Calculated properties

Q: What does DFT (r2SCAN) give for F on O's site in amorphous In-Ga oxide (In:Ga = 3:1) (charge -1, as a fluoride ion, with two electrons trapped near it, with F bonded to Ga at 1.98 Å, Ga at 2.21 Å, In at 2.24 Å) (remark: a learned potential made the glass; in a larger cell the conduction band may take its electrons)?
A: The highest harmonic wavenumber of the defect's atoms, with the host held is 367 cm-1 and the Bader charge of that F is -0.80 e.

Task: estimate the DFT (r2SCAN) result for the N_O defect in a-In-Ga-Zn-O with a cation ratio of In:Ga:Zn = 1:3:2 (charge -1, as a nitride ion, with N bonded to Ga at 1.88 Å, Ga at 1.90 Å, Zn at 1.98 Å, Ga at 1.99 Å) (remark: a learned potential made the glass).
Answer: highest harmonic wavenumber of the defect's atoms, with the host held 711 cm-1 and Bader charge of that N -1.64 e